First-principles data

HSE06 run on an O vacancy holding one H in amorphous InGaZnO4 (cooled at 270 K/ps), mean over 3 sites with 2 In + 1 Ga + 1 Zn around the site (remark: a learned potential made the glass; not checked against measurements) finished: reaction energy of H2 gas with the vacancy to fill it, per H atom, charge 0 empty and +1 filled, Fermi level at the conduction band edge (CBM), negative if favorable = -0.32 eV, reaction energy of H2 gas with the vacancy to fill it, per H atom, charge +2 empty and +1 filled, Fermi level at the conduction band edge (CBM), negative if favorable = -0.40 eV